Calculated properties

Within MACE-MPA-0 (machine-learned potential), S_Se^{×} (site 2 of 5) in trigonal Mo4S2Se5Te (space group P3m1) (vs. pure elements, 36 atoms/cell) (remark: doubtful: it includes the strain energy of another functional's geometry) is found to have an energy of formation of -0.3 eV. Within GGA-PBEsol, Cr substituting for Co in C15 NbCo2 (space group Fd-3m) (1 in 16) is found to have a ΔE_sub of 0.1 eV. Within HSE, monoclinic CuZrF6 (space group C2/m) (remark: doubtful) is found to have a volume per atom of 16 Å^3/atom. monoclinic Hg4Zn2Se3Te3 (space group Pm) was studied in DFT-LDA, where its calculated energy of the lowest unoccupied state relative to the highest occupied state equals 0.000 eV. Zn_Al in tetragonal InGa2AlP4 (space group I-4) (on 1 of 5 sublattice sites) was studied in vdW-DF-C09, where its calculated max. energy gap near EF equals 1.573 eV and its calculated energy of the lowest unoccupied state relative to the highest occupied state equals 0.000 eV. Within r²SCAN, S substituting for C (site 2 of 3) in Zr8C5N3 (space group R-3m) (1 in 10) is found to have a lattice parameter along the a axis of 6.652 Å, a unit cell dimension c of 16.28 Å, a ⟨d⟩ from the doped site to its 6 NNs of 2.486 Å and a volume change per atom of 2.313 %. V_Se^{×} in orthorhombic LaPSe (space group Pnma) (24-atom supercell) was studied in HSE, where its calculated energy of the lowest unoccupied state relative to the highest occupied state equals 0.000 eV. cubic TiNb3Al12 (space group Im-3m) was studied in MACE-MPA-0 (machine-learned potential), where its G_Hill equals 45.51 GPa, its E_VRH equals 121.1 GPa, its highest phonon frequency at q = 0 for the cell used in the calculation equals 363.9 cm^-1, its energy relative to the composition-weighted average of TiAl3 and NbAl3 in their Pm-3m forms equals -7.584 meV per atom, its νH equals 0.331 and its longitudinal wave speed cL in a polycrystal equals 6.489 km/s. Within r²SCAN, Nb_Al in L12 TiAl3 (space group Pm-3m) (on 1 of 24 sublattice sites) is found to have a ΔE_sub of -0.1 eV. Within r²SCAN, orthorhombic MnGa3 (space group Fmmm) is found to have a θD^el of 259.1 K. Within DFT-LDA, Sr6Hg4Sn3Ge (space group C2) is found to have a DOS near EF (about ±0.4 eV) of 0.528 states/eV per atom. Within r²SCAN, Y3IrAu2In3 (space group P-62m) is found to have a heat of formation of -0.9 eV per atom. Within GGA-PBEsol, the (10-10) facet of trigonal PdFeTe2 (space group P-3m1) (film thickness 10.3 Å) is found to have a surface energy σ of 0.6 J/m2. Within HSE, Nb_Mg in tetragonal MgGeAs2 (space group I-42d) (on 1 of 10 sublattice sites) is found to have a calculated energy of the lowest unoccupied state relative to the highest occupied state of 0.515 eV, a net spin magnetic moment per cell of 1 μ_B and a maximum spin magnetic moment on a single atom of 0.645 μ_B. Within HSE12s, Al_Ni^{×} (4-fold site) in tetragonal YNi2Al2 (space group I4/mmm) (30-atom supercell) is found to have a DOS near EF (about ±0.4 eV) of 0.533 states/eV per atom. Mg_Sc^{×} in tetragonal MgSc2InN (space group P4/mmm) (30-atom supercell) was studied in HSE12s, where its DOS near EF (about ±0.4 eV) equals 0.182 states/eV per atom. Within GGA-PBEsol, orthorhombic SnSi5C2 (space group Pmm2) is found to have a volume per atom of 14 Å^3/atom. The (100) facet of monoclinic Mn2Fe (space group C2/m) (film thickness 13.0 Å) was studied in GGA-PBEsol (remark: doubtful), where its surface energy σ equals 3.7 J/m2. Ti_Co^{×} in hexagonal Ti7Co3 (space group P63mc) (titanium-rich, 40 atoms/cell) was studied in r²SCAN, where its energy of formation equals 1.0 eV. Within r²SCAN, the (110) facet of orthorhombic La2NiSn4 (space group Amm2) (film thickness 8.0 Å) is found to have a DOS near EF (about ±0.2 eV) of 0.629 states/eV per atom. Within r²SCAN, the (110) facet of cubic MgTiAuAg (space group F-43m) (film thickness 4.6 Å) is found to have a DOS near EF (about ±0.2 eV) of 0.896 states/eV per atom. Zn_Ta in A15 Ta3Sn (on 1 of 24 sublattice sites) was studied in GGA-PBEsol, where its ΔE_sub equals 0.6 eV. Within TM, orthorhombic SnW2MoS8 (space group Pmm2) is found to have a DOS near EF (about ±0.4 eV) of 0.213 states/eV per atom. Mn2Fe2Co (space group I4/mmm) was studied in optB88-vdW, where its DOS near EF (about ±0.4 eV) equals 1.288 states/eV per atom, its near-EF spin polarization equals 14.30 % and its maximum spin magnetic moment on a single atom equals 2.438 μ_B.